Simulation summary

## ZrSnTe [P4/nmm]
r²SCAN results
interband ε2 at 3 eV: 19
interband ε2 at 5 eV: 13

## IrY3B7 [Cmcm]
r²SCAN results
interband ε2 at 3 eV: 11
interband ε2 at 5 eV: 8.7

## TiAl (titanium aluminide) [Cmcm]
r²SCAN results
interband ε2 at 0.5 eV: 39
interband ε2 at 0.75 eV: 28
interband ε2 at 1 eV: 26
interband ε2 at 1.25 eV: 22
interband ε2 at 1.5 eV: 21
interband ε2 at 2 eV: 18

## YSc2Ag4Si4 [Immm]
r²SCAN results
interband ε2 at 0.5 eV: 38
interband ε2 at 0.75 eV: 20
interband ε2 at 1 eV: 18
interband ε2 at 1.25 eV: 17
interband ε2 at 1.5 eV: 17
interband ε2 at 2 eV: 21

## SnCu2Sr2 [C2/c]
r²SCAN results
interband ε2 at 0.5 eV: 37
interband ε2 at 0.75 eV: 44
interband ε2 at 1 eV: 42
interband ε2 at 1.25 eV: 33
interband ε2 at 1.5 eV: 24
interband ε2 at 2 eV: 16

## CoMoNbTi [F-43m]
r²SCAN results
interband ε2 at 3 eV: 27
interband ε2 at 5 eV: 13

## Zn4Au3PtSr2 [P-4m2]
r²SCAN results
interband ε2 at 0.5 eV: 87
interband ε2 at 0.75 eV: 50
interband ε2 at 1 eV: 34
interband ε2 at 1.25 eV: 25
interband ε2 at 1.5 eV: 19
interband ε2 at 2 eV: 14

## La2IrCu [P21/m]
r²SCAN results
interband ε2 at 0.5 eV: 65
interband ε2 at 0.75 eV: 32
interband ε2 at 1 eV: 20
interband ε2 at 1.25 eV: 18
interband ε2 at 1.5 eV: 18
interband ε2 at 2 eV: 16

## Cu2Pt8Ti [C2/m]
r²SCAN results
interband ε2 at 0.5 eV: 112
interband ε2 at 0.75 eV: 82
interband ε2 at 1 eV: 72
interband ε2 at 1.25 eV: 60
interband ε2 at 1.5 eV: 49
interband ε2 at 2 eV: 36

## ordered BaPt2Sn0.5Ge1.5 [P-4m2]
r²SCAN results
interband ε2 at 3 eV: 6.1
interband ε2 at 5 eV: 7.0

## IrSb2 [Pnnm]
r²SCAN results
interband ε2 at 3 eV: 19
interband ε2 at 5 eV: 13

## Ga5Pt3La2 [Ibam]
r²SCAN results
interband ε2 at 3 eV: 12
interband ε2 at 5 eV: 9.0

## In4MgY5 [P4/mmm]
r²SCAN results
interband ε2 at 0.5 eV: 14
interband ε2 at 0.75 eV: 15
interband ε2 at 1 eV: 41
interband ε2 at 1.25 eV: 42
interband ε2 at 1.5 eV: 35
interband ε2 at 2 eV: 24

## AlPd2Mg2 [Immm]
r²SCAN results
interband ε2 at 3 eV: 10
interband ε2 at 5 eV: 4.5

## PtRh2Ru [I-4m2]
r²SCAN results
interband ε2 at 3 eV: 17
interband ε2 at 5 eV: 3.7

## Sc5Si2Bi2 [Cmce]
r²SCAN results
interband ε2 at 0.5 eV: 25
interband ε2 at 0.75 eV: 24
interband ε2 at 1 eV: 23
interband ε2 at 1.25 eV: 20
interband ε2 at 1.5 eV: 22
interband ε2 at 2 eV: 16

## WV [Imma]
r²SCAN results
interband ε2 at 3 eV: 21
interband ε2 at 5 eV: 20

## Sn2AlNi7As2 [I4/mmm]
r²SCAN results
interband ε2 at 0.5 eV: 65
interband ε2 at 0.75 eV: 53
interband ε2 at 1 eV: 38
interband ε2 at 1.25 eV: 37
interband ε2 at 1.5 eV: 36
interband ε2 at 2 eV: 21

## Zn3Mg2Ca4 [C2/m]
r²SCAN results
interband ε2 at 3 eV: 4.9
interband ε2 at 5 eV: 3.3

## GaZnAg2Sc4 [R-3m]
r²SCAN results
interband ε2 at 0.5 eV: 26
interband ε2 at 0.75 eV: 8.4
interband ε2 at 1 eV: 9.7
interband ε2 at 1.25 eV: 14
interband ε2 at 1.5 eV: 13
interband ε2 at 2 eV: 13

## Cu2Bi2LaO4Te2 [I4/mmm]
r²SCAN+rVV10 results
interband ε2 at 0.5 eV: 3.5
interband ε2 at 0.75 eV: 3.7
interband ε2 at 1 eV: 6.6
interband ε2 at 1.25 eV: 3.1
interband ε2 at 1.5 eV: 1.7
interband ε2 at 2 eV: 3.2

## Sb4S3 [R-3m]
r²SCAN+rVV10 results
interband ε2 at 0.5 eV: 16
interband ε2 at 0.75 eV: 7.7
interband ε2 at 1 eV: 11
interband ε2 at 1.25 eV: 9.5
interband ε2 at 1.5 eV: 12
interband ε2 at 2 eV: 19

## Cu5MgGe2 [P4/mmm]
r²SCAN results
interband ε2 at 0.5 eV: 28
interband ε2 at 0.75 eV: 47
interband ε2 at 1 eV: 29
interband ε2 at 1.25 eV: 23
interband ε2 at 1.5 eV: 21
interband ε2 at 2 eV: 24

## AgPt3B [R-3m]
r²SCAN results
interband ε2 at 3 eV: 11
interband ε2 at 5 eV: 6.2

## Ga5PtPdBa [Imm2]
r²SCAN results
interband ε2 at 0.5 eV: 39
interband ε2 at 0.75 eV: 46
interband ε2 at 1 eV: 46
interband ε2 at 1.25 eV: 38
interband ε2 at 1.5 eV: 33
interband ε2 at 2 eV: 21

## CuTiGe [Pnma]
r²SCAN results
interband ε2 at 0.5 eV: 50
interband ε2 at 0.75 eV: 23
interband ε2 at 1 eV: 24
interband ε2 at 1.25 eV: 29
interband ε2 at 1.5 eV: 26
interband ε2 at 2 eV: 19

## half-Heusler SnCoZr
r²SCAN results
interband ε2 at 0.5 eV: 15
interband ε2 at 0.75 eV: 13
interband ε2 at 1 eV: 8.4
interband ε2 at 1.25 eV: 9.3
interband ε2 at 1.5 eV: 9.4
interband ε2 at 2 eV: 16

## Bi3Ni [Pnma]
r²SCAN+rVV10 results
interband ε2 at 3 eV: 20
interband ε2 at 5 eV: 6.2

## Zr8O3N2 [C2/m]
r²SCAN results
interband ε2 at 0.5 eV: 52
interband ε2 at 0.75 eV: 38
interband ε2 at 1 eV: 27
interband ε2 at 1.25 eV: 22
interband ε2 at 1.5 eV: 19
interband ε2 at 2 eV: 17

## Ga3Se4 [P-43m]
r²SCAN+rVV10 results
interband ε2 at 0.5 eV: 13
interband ε2 at 0.75 eV: 4.9
interband ε2 at 1 eV: 0.45
interband ε2 at 1.25 eV: 0.86
interband ε2 at 1.5 eV: 2.1
interband ε2 at 2 eV: 0.21

## SrBaGe3 [Cmmm]
r²SCAN results
interband ε2 at 3 eV: 12
interband ε2 at 5 eV: 6.8

## Ca12Au6Al [Im-3]
r²SCAN results
interband ε2 at 3 eV: 5.2
interband ε2 at 5 eV: 3.4